Simulation summary

an isolated pair of neutral Kr and La atoms, lowest electronic state found, spin-unrestricted | scalar-relativistic ωB97M-V (remark: unlike r2SCAN's) | N_α − N_β at R = 1.2 Å 1 | N_α − N_β at R = 1.6 Å 1 | N_α − N_β at R = 3 Å 1 | N_α − N_β at R = 3.25 Å 1 | N_α − N_β at R = 3.5 Å 1